Simulation summary

crystal, symmetry, functional, result
ordered TiTa0.5Nb0.5C2, "P2/m, #10", DFT-r2SCAN, Nb quadrupolar coupling magnitude 7.47 MHz; frequency of the uppermost Nb NQR line 1.24 MHz
LaPtCuIn2, "P4/nmm, #129", DFT-r2SCAN, La 5d orbital occupancy per atom 2.0; normalized first moment of the occupied La 5d projected density of states about EF -2.23 eV; La 4f orbital occupancy per atom 0.2; normalized first moment of the occupied La 4f projected density of states about EF -1.58 eV; Pt 5d orbital occupancy per atom 9.0; normalized first moment of the occupied Pt 5d projected density of states about EF -3.19 eV